Computed values

We ran r2SCAN+rVV10 on WSe2 monolayer/Co(10-10) and found that its work of adhesion W_adh for rigid separation is 0.934 J m⁻², its equilibrium interlayer distance deq is 2.318 Å, its contact work function is 4.857 eV and its vacuum level shift on adding the 2D layer is -0.671 eV. We ran HSE on gallium replacing silicon at the interface between TiN(001) and Si(001) (sheet concentration of 1.35×10¹⁴ atoms/cm²) (remark: an idealized interface; the same calculation in r2SCAN failed its lab check) and found that its energy of segregation from the silicon interior to the interface is -1.45 eV. When a film of GeAsSe(001) on SnTe(100) is calculated with r2SCAN+rVV10, the work of separation per unit area is 0.31 J m⁻², the shortest interatomic distance across the interface is 3.39 Å and the interface dipole is 0.00 eV. When InGaSb2(112) [zincblende (110)] covered by CdSnAs2(110), lattice match 2 is calculated with r2SCAN+rVV10 with HSE06 band edges (remark: not checked against measurements), the valence band lineup (film measured from the substrate) is -0.52 eV and the conduction band lineup (film measured from the substrate) is -0.44 eV. When I4/mmm Hf3Te2(001) on F-43m CdTe(110) is calculated with r2SCAN+rVV10 (remark: this method failed a lab check: work of separation), the work of separation per unit area is 0.23 J m⁻². We ran r2SCAN+rVV10 with HSE06 band edges on BaS3(100) with a LaRh(010) overlayer (remark: this method failed a lab check: a barrier's change between two metals on one substrate) and found that its Ec − EF at the interface is 0.91 eV and its EF − Ev at the interface is 1.54 eV. We ran r²SCAN on crystalline MoTi on amorphous HfO2 with 2 O/nm² between them (remark: a learned potential made the glass; this method failed its lab check) and found that its effective work function (EWF) is 3.795 eV. We ran r2SCAN+rVV10 with HSE06 band edges on BeTe(100) covered by LiI(100) and found that its valence band lineup (film measured from the substrate) is -2.04 eV and its conduction band lineup (film measured from the substrate) is 0.54 eV. We ran r2SCAN+rVV10 on the TiAl(101)–SnO2(100) (rutile structure) interface (remark: the interface didn't stay intact; this method failed its lab check) and found that its interface separation energy is 4.12 J m⁻², its work of adhesion (capped at twice the metal surface energy) is 4.09 J m⁻² and its contact angle (CA) is 0 deg. We ran dielectric-dependent PBE0 on a-Hf0.7Nb0.3O1.56N0.39/SiGe3 (remark: a learned potential made the glass; this method failed its lab check) and found that its calculated gate dielectric bandgap is 4.107 eV. We ran r2SCAN+rVV10 with HSE06 band edges on YCrO3(001) covered by SrCN2(01-12) and found that its valence band lineup (film measured from the substrate) is -0.19 eV and its conduction band lineup (film measured from the substrate) is -0.21 eV. We ran r²SCAN on largely disordered Sc3Ru on amorphous HfO2 with 7 O/nm² between them (remark: a learned potential made the glass) and found that its work function of the separated electrode is 3.251 eV. When a film of CaSO4(100) on HfPdSn(110) is calculated with r2SCAN+rVV10, the work of separation per unit area is 1.17 J m⁻², the shortest interatomic distance across the interface is 2.15 Å and the interface dipole is -0.60 eV. We ran r2SCAN+rVV10 with HSE06 band edges on BaHCl(001) with a Mo3Ga(100) overlayer (remark: this method failed a lab check: a barrier's change between two metals on one substrate) and found that its Ec − EF at the interface is 1.58 eV and its EF − Ev at the interface is 2.86 eV. When a film of GaBO3(10-14) on GeS(100) is calculated with r2SCAN+rVV10, the work of separation per unit area is 0.38 J m⁻², the shortest interatomic distance across the interface is 2.78 Å and the interface dipole is 0.15 eV. We ran r2SCAN with hybrid band edges on a-Sr0.9Tb0.1O1.05/GaN (remark: a learned potential made the glass; 4f levels left out) and found that its valence band discontinuity (barrier for holes from the semiconductor into the insulator) is -0.123 eV.